DFT results

At the revTPSS level, Sc$_{2}$Ti$_{6}$C$_{7}$ (space group C2/m) shows a magnetic moment of 0.00 μB/atom. At the DFT (r2SCAN) level, ZrIrGa$_{2}$ (space group Cmcm) shows a magnetic moment of 0.00 μB/atom. According to DFT (r2SCAN), Be$_{2}$GeSiP$_{4}$ (space group I$\bar{4}$) has a magnetic moment of 0.00 μB/atom. At the DFT (r2SCAN) level, NiPt4Cu (space group P3m1) shows a magnetic moment of 0.26 μB/atom. According to DFT (r2SCAN), CaTi$_{4}$SiN$_{3}$ (space group Pmma) has a magnetic moment of 0.00 μB/atom. At the DFT (r2SCAN) level, V$_{3}$B$_{4}$S (space group P$\bar{6}$m2) shows a magnetic moment of 0.00 μB/atom. According to r2SCAN+rVV10, Sc5Zr4N10 (space group C2/m) has a magnetic moment of 0.00 μB/atom. At the hybrid DFT (HSE06) level, NiTiW$_{3}$O$_{12}$ (space group R$\bar{3}$) (remark: the magnetic order is undecided) shows a magnetic moment of 0.12 μB/atom. According to DFT (r2SCAN), LaTh2Sc (space group P4/mmm) has a magnetic moment of 0.00 μB/atom. At the DFT (r2SCAN) level, Rh$_{7}$In$_{3}$ (space group C2/m) shows a magnetic moment of 0.00 μB/atom. According to r2SCAN+D4, LiB$_{8}$N$_{8}$ (space group P3m1) has a magnetic moment of 0.00 μB/atom. At the DFT (r2SCAN) level, ReZn$_{5}$Al (space group Immm) shows a magnetic moment of 0.00 μB/atom. According to r2SCAN+D4, Bi$_{6}$MoO$_{9}$Cl$_{6}$ (space group C2/m) has a magnetic moment of 0.00 μB/atom. At the DFT (r2SCAN) level, Ba$_{11}$As$_{4}$Se$_{5}$ (space group C2) shows a magnetic moment of 0.00 μB/atom. At the hybrid DFT (HSE06) level, Cu2ZnSiTe4 (space group I-4) shows a magnetic moment of 0.00 μB/atom. At the DFT (r2SCAN) level, Hf$_{10}$Ta$_{2}$Be$_{4}$HgSi$_{8}$Te$_{4}$ (space group C2/m) shows a magnetic moment of 0.00 μB/atom.